| compound | system | functional | remark | result |
|---|---|---|---|---|
| SiH3 adsorbed on Si-terminated Mo3Si(110) precovered with 5.9 O per nm² | 1.35 nm² cell | rev-vdW-DF2 | this method missed its lab check on clean surfaces | formation energy ΔE_f with respect to gaseous SiH₄ and H₂ -1.09 eV; shift in adsorption energy vs. the clean surface (positive if weaker) 0.09 eV |
| N interstitial defect near the interface between SiO₂ and the underlying Si₃N₄ | depth of 1.2 Å in amorphous SiO₂ from interface 1, 1 N neighbor(s) in charge state +3, 3 Si neighbor(s) in charge state -3, E_F = E_VBM of a-Si₃N₄, referenced to molecular N₂ | r2SCAN | one site in one model; includes a wider rearrangement of the stack; the defect moves or rebonds away from this site; not checked against measurements | defect formation energy in charge state -2 6.31 eV |
| interstitial H near the interface of SiO2 on Si(001) (model 2) | 0.1 Å into the Si from interface 1, bonded to 2 Si at charge +1, bonded to 1 Si at charge -1, Fermi level at the VBM of Si, against H2 molecules | HSE06 | one site in one model; its depth differs with its charge; not checked against measurements | defect formation energy in charge state +1 0.47 eV |
| self-trapped holes (a peroxide at charge +2) in amorphous InGaZnO4 (cooled at 270 K/ps) | localized within a few Å of a VBM O site, initially bonded to Zn (1.94 Å), Zn (1.99 Å), Zn (2.00 Å) and In (2.22 Å), E_F = E_CBM, vs. the perfect film | HSE06 | a learned potential made the glass; not checked against measurements, and a related check on crystals missed; one site in one model | formation energy in charge state +2 2.57 eV |
| atomic H adsorbed on Si-terminated IrSi(011) (axes b < a < c) precovered with 10.2 H per nm² | lateral cell area: 1.57 nm² | optB88-vdW//rev-vdW-DF2 | the same calculation in rev-vdW-DF2 missed its lab check on clean surfaces | E_form (ref. H₂(g)) -0.12 eV; shift in adsorption energy vs. the clean surface (positive if weaker) 0.17 eV |
| SiH₃SiHSiH₃ adsorbed on the Ni/Si-terminated (111) surface of NiSi precovered with Ni at 7.8 nm⁻² | lateral cell area: 1.16 nm² | r²SCAN+rVV10//rev-vdW-DF2 | the same calculation in rev-vdW-DF2 missed its lab check on clean surfaces; an adsorbed state may be short-lived | formation energy ΔE_f with respect to gaseous SiH₄ and H₂ -3.93 eV; shift in adsorption energy vs. the clean surface (positive if weaker) -2.70 eV |
| HCO adsorbed on Rh(111) precovered with 1.9 (MeCp) per nm² | 1.57 nm² cell | r²SCAN+rVV10//rev-vdW-DF2 | the same calculation in rev-vdW-DF2 missed its lab check on clean surfaces; the slab's lower magnetic state isn't used | formation energy referenced to gas-phase CH₄, H₂O and H₂ 1.25 eV |
| Cu-on-In substitutional defect near the amorphous HfO₂/amorphous In₃GaZn₂O₈ heterointerface | 0.6 Å into the amorphous In3GaZn2O8 from interface 2, at a site bonded to 6 O, Fermi level at the VBM of amorphous In3GaZn2O8, against fcc Cu and tetragonal In | r2SCAN | one site in one model; includes a wider rearrangement of the stack; a broken-symmetry spin state; not checked against measurements | defect formation energy in charge state +2 3.85 eV |